DFT results

We ran r2SCAN meta-GGA on MgIn2Te2Se2 (C2, #5) and found that its bulk modulus is 27 GPa.